## NiAuSn<sub>8</sub> [C222]
GGA-PBEsol results
formation energy per atom: -0.15 eV atom⁻¹

## TaNbCN [R3m]
LDA results
density of states N(E) averaged over approximately E<sub>F</sub> ± 0.2 eV: 0.294 states/eV per atom
mean Fermi velocity ⟨v<sub>F</sub>⟩: 7.633 10⁵ m/s

## PdCoOS [R3m], -2.4% uniaxial strain along [0001]
GGA-PBEsol results
remark: doubtful
density of states N(E) averaged over approximately E<sub>F</sub> ± 0.2 eV: 0.330 states/eV per atom

## Cd<sub>3</sub>Ga<sub>2</sub>SiO<sub>8</sub> [Cm]
SevenNet-0 (machine-learned potential) results
average volume per atom: 12.2 A^3/atom

## AlGa<sub>3</sub>Bi<sub>4</sub> [P-43m]
PET-OMAD-S (machine-learned potential) results
isotropic shear modulus μ (Hill approximation): 17.36 GPa
Young's modulus (Voigt–Reuss–Hill average): 45.47 GPa
c<sub>11</sub>: 54.30 GPa
c<sub>12</sub>: 32.49 GPa
c<sub>44</sub>: 23.71 GPa

## SnGe [P6<sub>3</sub>mc], at 1 GPa
PET-OMat-S (machine-learned potential) results
average volume per atom: 29.4 A^3/atom

## Pd<sub>6</sub>GeSi<sub>2</sub> [P-62m], +2% biaxial strain in the (0001) plane
MACE-MPA-0 (machine-learned potential) results
strain energy E<sub>s</sub>: 3.284 meV atom⁻¹
mean in-plane stress σ<sub>∥</sub> (positive = tensile): 1.631 GPa

## Al<sub>4</sub>SeS<sub>3</sub> [Pm]
GGA-PBEsol results
mean distance d<sub>avg</sub> of the 4 nearest atoms from the Al site: 2.401 angstrom